First-principles data

We ran PET-OMat-S (machine-learned potential) on trigonal Ga$_{3}$Al$_{2}$BN$_{6}$ (space group P3m1) and found that its B$_{0}$ is 190 GPa. When orthorhombic Ti$_{3}$Ta$_{2}$NbCu$_{3}$Ru$_{3}$ (space group Cmm2) is calculated with HSE06 hybrid DFT, the B$_{0}$ is 207 GPa. We ran MACE-MPA-0 (machine-learned potential) on LaZn3Si (space group P4mm) and found that its B$_{0}$ is 76 GPa. We ran DFT (PBEsol) on tetragonal BaPt$_{2}$Au$_{4}$ (space group I4/mmm) and found that its B$_{0}$ is 140 GPa. When In2Te5 (space group I4/m) is calculated with MACE-MPA-0 (machine-learned potential), the B$_{0}$ is 13 GPa. When tetragonal WTi$_{2}$Pt (space group P4/mmm) is calculated with DFT (PBEsol), the B$_{0}$ is 217 GPa. When orthorhombic Sn$_{2}$Pb$_{3}$Si$_{3}$ (space group Cmm2) is calculated with HSE06 hybrid DFT, the B$_{0}$ is 48 GPa. When triclinic TiNbSi$_{4}$ (space group P$\bar{1}$) is calculated with HSE06 hybrid DFT, the B$_{0}$ is 157 GPa. We ran PET-OMAD-S (machine-learned potential) on monoclinic In$_{2}$AgZn (space group Pm) and found that its B$_{0}$ is 60 GPa. We ran DFT (PBEsol) on hexagonal ScAl$_{3}$B$_{8}$ (space group P6/mmm) and found that its B$_{0}$ is 197 GPa. When BaSrGa (space group F-43m) is calculated with DFT (PBEsol), the B$_{0}$ is 21 GPa. We ran SevenNet-0 (machine-learned potential) on rhombohedral CdHg$_{3}$S$_{3}$Se (space group R3m) and found that its B$_{0}$ is 47 GPa. When cubic zirconium monophosphide (space group Fm$\bar{3}$m) is calculated with DFT (PBEsol), the B$_{0}$ is 148 GPa. We ran DFT (PBEsol) on monoclinic La$_{2}$Al$_{2}$SeS$_{3}$ (space group Cm) and found that its B$_{0}$ is 70 GPa. When hexagonal TiNb$_{5}$N$_{6}$ (space group P$\bar{6}$2m) is calculated with DFT (PBEsol), the B$_{0}$ is 333 GPa. We ran DFT (PBEsol) on orthorhombic CdZn$_{3}$O$_{4}$ (space group Amm2) and found that its B$_{0}$ is 120 GPa. When tetragonal V$_{7}$Mo (space group I4/mmm) is calculated with PET-OMat-S (machine-learned potential), the B$_{0}$ is 176 GPa. When rhombohedral LaBN$_{2}$ (space group R$\bar{3}$m) is calculated with PET-MAD-S 1.6 (machine-learned potential), the B$_{0}$ is 102 GPa. When cubic Ti$_{6}$InGaN$_{2}$ (space group Fm$\bar{3}$m) is calculated with DFT (PBEsol), the B$_{0}$ is 173 GPa. When zinc-blende aluminium arsenide is calculated with r2SCAN meta-GGA, the B$_{0}$ is 77 GPa. When it is measured, the bulk modulus is 77 GPa (zincblende). When Ag3Al5 (space group Cmm2) is calculated with DFT (PBEsol), the B$_{0}$ is 99 GPa. When trigonal AgIn$_{2}$GaF$_{6}$ (space group P$\bar{3}$m1) is calculated with DFT (PBEsol), the B$_{0}$ is 7 GPa. We ran SevenNet-0 (machine-learned potential) on AlIn2GaO4F4 (space group Cm) and found that its B$_{0}$ is 107 GPa. When TaTiGe (space group Fmmm) is calculated with DFT (PBEsol), the B$_{0}$ is 178 GPa. We ran DFT (PBEsol) on monoclinic Zr$_{2}$GaS$_{4}$ (space group P2/m) and found that its B$_{0}$ is 39 GPa. When rhombohedral Li$_{2}$TlAsI$_{6}$ (space group R$\bar{3}$) is calculated with DFT (PBEsol), the B$_{0}$ is 13 GPa. When monoclinic Ca$_{2}$SnGeS$_{4}$ (space group P2/m) is calculated with SevenNet-l3i5 (machine-learned potential), the B$_{0}$ is 52 GPa. We ran r2SCAN meta-GGA on monoclinic Ge$_{3}$TiO$_{8}$ (space group P2/m) and found that its B$_{0}$ is 247 GPa. When tetragonal Ir$_{4}$GeSi (space group P4/mmm) is calculated with MACE-MPA-0 (machine-learned potential), the B$_{0}$ is 234 GPa. When orthorhombic Mg$_{4}$Mn$_{4}$Sn$_{2}$SiGe (space group Imm2) is calculated with PET-OMat-S (machine-learned potential), the B$_{0}$ is 65 GPa. When rhombohedral MgCdO$_{2}$ (space group R3m) is calculated with DFT (PBEsol), the B$_{0}$ is 108 GPa. We ran PET-OMat-S (machine-learned potential) on Zn8S3SeTe4 (space group P3m1) and found that its B$_{0}$ is 50 GPa.